crystal	symmetry	case	method	remark	isotropic component of the aluminum-27 hyperfine interaction [MHz]	b(²⁷Al) = (A<sub>∥</sub> − A<sub>iso</sub>)/2 [MHz]
alpha-Al<sub>2</sub>O<sub>3</sub>	R-3c, no. 167	P at the Al position, charge +1, spin 1/2, about C3 symmetry, nucleus: Al with 6 O at 1.84 to 1.96 Å, 3.17 Å from the atom with the most spin, mean of 3 alike	r2SCAN on HSE06 geometries	this charge is never the stable one; the isotropic part lacks core polarization	3.79	0.58
AlN	-	As at the Al position, charge -3, spin 1/2, about C1 symmetry, nucleus: Al with 4 N at 1.81 to 1.90 Å, 3.22 Å from the atom with the most spin	r2SCAN on HSE06 geometries	this charge is never the stable one; the isotropic part lacks core polarization	32.6	1.91